Simulation summary

With r2SCAN, we obtain for Y<sub>3</sub>ScTe<sub>8</sub> in C2 an avg. distance from Sc to its 8 NNs of 3.122 Å and an avg. distance from Y to its 8 NNs of 3.188 Å.
With r2SCAN, we obtain for YSc<sub>3</sub>Te<sub>8</sub> in C2 an avg. distance from Sc to its 8 NNs of 3.091 Å and an avg. distance from Y to its 8 NNs of 3.159 Å.